First-principles data

compound  space group  case  functional  remark  result
ZrMo₂Se₄Te₂  -  neutral V_Te center (next to 1 Mo and 2 Zr) in a sheet, 27 atoms/cell  SCAN+rVV10  doubtful  work function 4.99 eV
Sn₂Ge₃Si₇  #8  As_Ge center (next to 2 Ge and 2 Si), substitution level 1/9  optB86b-vdW  doubtful: it includes the strain energy of another functional's geometry  substitution energy 0.46 eV
Ba₃Sr₂In₄(101̄1) slab  #164  slab thickness = 4.6 Å  r2SCAN  -  surface energy 0.48 J/m2
HoFe₃BC  #194  -  HSE06  -  density of states within about 0.4 eV of the Fermi level 0.559 states/eV per atom; spin polarisation near the Fermi level -47.54 %; largest spin moment on one atom 3.326 μB
Co₄PtNi₄  #139  neutral V_Ni center, 27 atoms/cell  PBEsol  -  density of states within about 0.4 eV of the Fermi level 1.123 states/eV per atom; spin polarisation near the Fermi level -55.04 %; net spin moment of the cell 28.2 μB; largest spin moment on one atom 1.786 μB
Ta₇GeCo₄  #71  dopants on nearby sites  PBEsol  doubtful: the average over energy may be far from the value at the Fermi level itself, and can even change the other way  density of states within about 0.4 eV of the Fermi level 0.884 states/eV per atom
Cu₃In(100) slab  #139  slab thickness = 5.7 Å  HSE06  doubtful: it includes the strain energy of another functional's geometry  surface energy 1.16 J/m2
Nb₂RhS₆  #12  -  rVV10  -  volume 19.7 Å³/atom